Compound  Space group  Case  Functional  Remark  Q (V_Os mechanism, equilibrium, Os-rich, from the most stable site) [eV]  Equilibrium activation energy Q for diffusion via Os vacancies in the Al-rich limit, measured from its lowest-energy site [eV]
OsAl  Pm-3m  dissolved Rh, rich limits set by the pure elements or spontaneous vacancies, ignoring other compounds  r²SCAN  this method missed its lab check  4.30  3.42